We ran DFT (PBEsol) on Mn3Al8CdSi in Cm (middle pair) (remark: doubtful: the moment doesn't fit the electron count, so bands are partly filled on this k-mesh) and found that its total spin moment per cell is 3.364 μB and its largest local magnetic moment (spin contribution) is 1.249 μB.

We ran BLYP on Sb substituting for P in Pt5NiP in P4/mmm (1 in 4) (remark: not the ground state; doubtful) and found that its D(E) averaged from about 0.4 eV below to about 0.4 eV above EF is 1.110 states/eV per atom.

We ran DFT (PBEsol) on Co3PdNi2 in P3m1 and found that its D(E) averaged from about 0.2 eV below to about 0.2 eV above EF is 1.064 states/eV per atom, its electron spin polarization in an energy window around EF is -68.70 %, its polycrystalline shear modulus in the Voigt-Reuss-Hill approximation is 109.4 GPa, its E_VRH is 282.8 GPa, its c11 is 405.9 GPa and its c12 is 154.3 GPa.

We ran DFT (r2SCAN) on HfZrSn in Pnma and found that its lattice constant a is 5.941 Å, its lattice parameter b is 4.842 Å, its cell parameter along the c axis is 9.139 Å, its volumetric mass density is 9.814 g/cm^3, its mean distance to the closest neighbouring atom is 2.989 Å and its minimum interatomic distance is 2.981 Å.

When VRuCoGa in F-43m is calculated with DFT (PBEsol), the incompressibility is 238 GPa.

We ran hybrid DFT (HSE06) on Ir7NiSn3Ge in Cm and found that its D(E) averaged from about 0.4 eV below to about 0.4 eV above EF is 0.393 states/eV per atom.

When a neutral Sc-on-Mg antisite in MgScPdNi in F-43m (32-atom cell, from the pure elements) is calculated with GAM, the formation energy is -0.1 eV.

When Sr2ScAg4Ge3 in P-4m2 is calculated with DFT (PBEsol), the atomic volume is 22 Å3/atom.

We ran DFT (r2SCAN) on P_S (site 3 of 4) in Pb7SnS8 in P4/mmm (1 of 16 replaced) (remark: doubtful) and found that its energy of substitution is 1.9 eV.

When Au_Ag in Ba3Ag2 in R-3 (1 of 12 replaced) is calculated with hybrid DFT (HSE06), the D(E) averaged from about 0.4 eV below to about 0.4 eV above EF is 0.847 states/eV per atom.

When Sc5Fe2Cu in Fmmm is calculated with HISS, the D(E) averaged from about 0.4 eV below to about 0.4 eV above EF is 0.752 states/eV per atom.

When a (110) film of ErZn (about 7 Å thick, with Y for the outermost Er) is calculated with DFT (PBEsol), the work function is 3.7 eV.

We ran hybrid DFT (HSE06) on a (110)-oriented slab of Mg2Sc2MnS6 (thickness: approx. 10 Å, indexing: ordered cell, substitution: O for outermost S) and found that its CBM depth below vacuum is 2.2 eV.

We ran DFT (r2SCAN) on the (001) surface of CsO4Br in I41/amd (11.1 Å film) and found that its CBM depth below vacuum is 3.3 eV.

When Fe_Al (next to 1 Al and 4 Au) in Ba2Au2Al6Si3 in I4mm (1 of 12 replaced) is calculated with DFT (PBEsol), the D(E) averaged from about 0.4 eV below to about 0.4 eV above EF is 0.415 states/eV per atom, the electron spin polarization in an energy window around EF is -12.98 %, the total spin moment per cell is 2.903 μB and the largest local magnetic moment (spin contribution) is 2.960 μB.

When Cl_S (site 1 of 2) in Cu2CdGeS3Te in Cm (1 of 12 replaced) is calculated with vdW-DF2 (remark: doubtful: it includes the strain energy of another functional's geometry), the energy of substitution is -0.3 eV.

When Sb substituting for Se (site 1 of 3) in a sheet of Hf2SSe3 (1 in 18) is calculated with SevenNet-0 (machine-learned potential), the energy of substitution is 2.0 eV.

When CoTi2Ge2 (100) in P4/mbm (12.1-Å-thick slab) is calculated with hybrid DFT (HSE06), the work function is 4.0 eV.

We ran DFT (r2SCAN) on the (11-20) surface of HgZnO2 in R-3m (4.8 Å film) and found that its mean distance to the closest neighbouring atom is 1.942 Å, its separation of the film's two opposite outermost atomic planes is 3.403 Å and its minimum interatomic distance is 1.906 Å.

We ran hybrid DFT (HSE06) on Sc3Zn2Ga in P4/mmm and found that its calculated band gap Eg is 0.0 eV.

We ran DFT (PBEsol) on K2Pb2Ge2O7 (10-10) in P-3 (10.0-Å-thick slab) and found that its surface energy σ is 0.6 J/m^2.

We ran DFT (PBEsol) on neutral Va_Al in Y2ScAlN4 in I-4 (simulation box of 40 atoms) (remark: doubtful: the moment doesn't fit the electron count, so bands are partly filled on this k-mesh) and found that its total spin moment per cell is 2.848 μB and its largest local magnetic moment (spin contribution) is 0.263 μB.

We ran HISS on Zn_Au (10-fold site) in MgAu5As in P4/mmm (1 of 20 replaced) and found that its D(E) averaged from about 0.4 eV below to about 0.4 eV above EF is 0.301 states/eV per atom.

We ran DFT (LDA) on In3Ga2Te3Se2 in I4/mmm and found that its D(E) averaged from about 0.2 eV below to about 0.2 eV above EF is 0.399 states/eV per atom.